MoWSe4 (space group P-6m2), substitutional As impurity at the Se site (As_Se) (next to 3 W), 1 in 16 / PBE+D3(BJ) / a-axis length 3.287 Å / lattice constant c 12.57 Å / avg. dopant–NN distance (3 neighbors) 2.528 Å / relative change in volume per atom -0.940 %
GaPO4 (space group I-4) / DFT (PBEsol) / a-axis length 4.934 Å / lattice constant c 7.428 Å / density 3.025 g/cm³ / mean nearest-neighbor separation 1.589 Å / smallest interatomic separation 1.542 Å; vs expt.: GaPO4 (P3121): density = 3570 kg/m³
L21 VCo2Al / DFT (r2SCAN) / a-axis length 5.720 Å; vs expt.: a = 5.722 Å (Heusler)
HfZrTiN3 (space group Imm2) / DFT (r2SCAN) / a-axis length 3.160 Å / lattice constant b 4.466 Å / lattice constant c 9.473 Å